CaZn2N2 in P-3m1, ion: Zn, by: vacancy, directions: 1 by r²SCAN (on a learned potential's structures, which DFT didn't relax again where its forces were small, with any size correction from that potential's own relaxations) => Zn migration energy Em (vacancy mechanism) 0.13 eV